DFT results

When Pd₂Si [P-62m] (Si-rich by 0.2 at.%) is calculated with PBEsol + dilute-defect thermodynamics (remark: the same calculation in r2SCAN missed its lab check on diffusion in compounds; the crystal distorts easily, so it may depend on the cell), the effective activation energy at 300 °C of diffusion by the Pd vacancy, formation plus migration (along c) is 1.63 eV, the effective activation energy at 300 °C of diffusion by the Si vacancy, formation plus migration (along c) is 2.52 eV, the effective activation energy at 300 °C of diffusion by the Pd interstitial, formation plus migration (along c) is 2.71 eV and the effective activation energy at 300 °C of diffusion by the Si interstitial, formation plus migration (along c) is 0.00 eV.